Computed values

tetragonal HoRh₂Ge₂ (No. 139)
functional: DFT-r2SCAN
hyperbolic bandwidth: 0.00 eV
absorptive part ε2 of the interband dielectric function averaged from 800 to 2500 nm: 31